According to rev-vdW-DF2//r²SCAN+rVV10, the etch step (*O)SiF3 + HF(g) → *OH + SiF4(g) (HF breaking the last Si-O back bond, with a neighbouring group of the surface as the proton's relay; once the site has reacted with 2 HF) on α-quartz SiO2(10-10) with 7.6 vicinal silanols per nm² (1.31 nm² cell) (remark: not checked against measurements) has an adsorption energy ΔE<sub>ads</sub> of the unreacted species (more negative = more strongly bound) of -0.57 eV and a ΔE on going from isolated reactants to isolated products at the preferred site among those tested of -0.32 eV. At the HSE06 level, magnesium substituting for aluminum paired with calcium substituting for aluminum in wurtzite aluminum nitride (lowest-energy structure taken separately for each charge) (remark: not checked against measurements) shows an E<sub>f</sub>(strained) − E<sub>f</sub>(unstrained) for q = -1 at E<sub>F</sub> = E<sub>VBM</sub>, hydrostatic ΔV/V<sub>0</sub> = -1.5% of 335 meV, an E<sub>f</sub>(strained) − E<sub>f</sub>(unstrained) for q = -1 at E<sub>F</sub> = E<sub>VBM</sub>, hydrostatic ΔV/V<sub>0</sub> = +1.5% of -332 meV, a strain-induced shift in formation energy under -2% in-plane biaxial strain on (001), q = -1, E<sub>F</sub> = E<sub>VBM</sub> of 977 meV, a strain-induced shift in formation energy under +2% in-plane biaxial strain on (001), q = -1, E<sub>F</sub> = E<sub>VBM</sub> of -1039 meV, a strain-induced shift in formation energy for the lowest-energy defect orientation, uniaxial stress along [100], -1% strain, q = -1, E<sub>F</sub> = E<sub>VBM</sub> of 177 meV and a strain-induced shift in formation energy for the lowest-energy defect orientation, uniaxial stress along [100], +1% strain, q = -1, E<sub>F</sub> = E<sub>VBM</sub> of -188 meV. At the RPBE level, a single hafnium adatom at a close-packed step of Cu(100) (remark: the same calculation in r2SCAN+rVV10 missed its lab check on metal adatoms; the adatom is metastable, as it's lower once it enters or rearranges the surface) shows an adatom adsorption energy at the lower step edge, referenced to the isolated atom (negative if bound) of -4.677 eV. According to LAK on r²SCAN geometries, a Ga atom (bonded to 4 O; 3.77 Å from the defect) at interstitial H (charge +1; as a hydroxyl; nearest metals Zn at 2.3 Å, Zn at 2.4 Å, Zn at 2.4 Å, Zn at 2.6 Å and Ga at 3.6 Å) in amorphous Ga-Zn mixed oxide with a molar Ga-to-Zn ratio of 1:1 (remark: such values missed their lab check; a learned potential made the glass) has a C_Q(⁷¹Ga) of 6.6 MHz. At the harmonic transition-state theory on RPBE//rev-vdW-DF2 level, the reaction Ru(dmbd)(CO)3* + O* → Ru(CH3C(CH2)C(CH2)CH2)(CO)3* + OH* on Ru(10-15) (dmbd: 2,3-dimethylbutadiene) shows a log10 k<sub>fwd</sub> (s⁻¹ per site, unit coverages) at 200 °C of -5.6, a log10 k<sub>fwd</sub> (s⁻¹ per site, unit coverages) at 300 °C of -2.4, a log10 k<sub>fwd</sub> (s⁻¹ per site, unit coverages) at 400 °C of -0.1 and a log10 of the reverse rate coefficient in s⁻¹ per surface site at 300 °C, for unit coverages of the reacting species of 1.7. At the HSE06 level, magnesium substituting for aluminum paired with germanium substituting for aluminum in corundum (aluminum oxide) (charge -1, spin 1/2, about C3 symmetry, nucleus: Al with 6 O at 1.85 to 2.00 Å, 3.53 Å from the atom with the most spin, mean of 3 alike) (remark: this charge is never the stable one) shows a ²⁷Al quadrupolar coupling constant of -3.72 MHz, a quadrupolar asymmetry parameter η<sub>Q</sub> of 0.59, a N↑ − N↓ in the atom's Voronoi cell of 0.002 electrons and a d-orbital spin population in the atom's PAW sphere of 0.001 electrons. At the LC-ωPBE-D3(BJ)/SMD//B3LYP-D4 level, Sc-O bond breaking by HF(aq) in Sc<sub>2</sub>O<sub>3</sub> modeled as a Sc(OH)<sub>2</sub>(H<sub>2</sub>O)-OSc(OH)<sub>2</sub>(H<sub>2</sub>O) cluster (with 3 extra explicit water molecules and 1 M etchant, route where the new group first attaches to the metal) (remark: this method missed its lab check; includes the metal's uptake of water; the metal may hold too few waters; forms with a further bridge, which can be much lower, were left out) shows a G<sub>rel</sub> of the reactant complex (RC) at 25 °C, with the infinitely separated reactants set to zero of -83.8 kJ/mol, a G(TS1) − G(separated reactants) for Sc–F formation at 25 °C of -62.2 kJ/mol, a G(intermediate) − G(separated reactants) at 25 °C (bond intact, new non-aqua ligand on the metal) of -116.4 kJ/mol and a Gibbs energy of the Sc–O cleavage transition state (TS2) at 25 °C measured from the reactants at infinite separation of -77.7 kJ/mol. At the RPBE//r²SCAN+rVV10 level, the etch step (*Ge)SiCl3 + Cl(g) → *Ge• + SiCl4(g) (Cl• breaking the last Si-Ge back bond, from the Si side; once the site has reacted with 2 Cl2) on 2×1-reconstructed Si<sub>0.5</sub>Ge<sub>0.5</sub>(100) surface, one Cl per dimer atom (at a site where one Si atom starts bonded to Cl at 2.07, Cl at 2.07, Cl at 2.09, Cl at 2.68, Ge at 2.55 Å, 1.22 nm² cell) (remark: not checked against measurements; includes the strain of a crowded layer; one random arrangement of the alloy; other bonds change too) shows a desorption energy of the volatile product of -0.19 eV. At the r²SCAN-D4//ωB97X-D3(BJ) level, the gas-phase dissociation WO2(NEt2)2 → WO2(NEt2) + NEt2 (remark: not checked against measurements) shows a dissociation energy at 0 K of 3.72 eV. At the HISS level, interstitial O near the interface of amorphous Al2O3 on bixbyite In2O3(001) (0.0 Å into the amorphous Al2O3 from interface 2, bonded to 2 Al + 1 O at charge +2, bonded to 4 In at charge -2) (remark: one site in one model; shallow levels aren't counted; the defect moves or rebonds away from this site) shows an equilibrium charge state (E<sub>F</sub> at the VBM of bixbyite-phase In<sub>2</sub>O<sub>3</sub>) of 2 e and a most stable charge state for E<sub>F</sub> at the bixbyite In<sub>2</sub>O<sub>3</sub> CBM of -2 e. At the LDA level, ZrSSe (S-Zr-Se from the top) on ZrSe<sub>2</sub> in the AbC AbC stacking (stacking listed bottom to top, anions in uppercase, layers strained to a common in-plane lattice constant) (remark: not checked against measurements; rough, as the gap is nearly or fully closed) shows a VB edge position relative to E<sub>vac</sub> on the upper side of -5.550 eV and an E<sub>C</sub> − E<sub>vac</sub>,top of -5.429 eV. At the r2SCAN level, Ge substituting for Si at the C-core vacancy-type Frank partial dislocation in silicon carbide (SiC) (P6<sub>3</sub>mc) (4H, 1/4[0001] Burgers vector, ⟨11-20⟩ line, (0001) fault, lowest core configuration found, one defect per 12.3 Å of dislocation line) (remark: this method missed its lab check in Si; the clean core has a lower form, which was corrected for; the core shifts or is rebuilt, so it depends on the defects' spacing) shows a defect–dislocation interaction energy, attraction counted as positive, Fermi energy 0.57 eV above the valence band edge of 0.87 eV and a defect–dislocation interaction energy, attraction counted as positive, Fermi energy 1.74 eV above the valence band edge of 0.57 eV.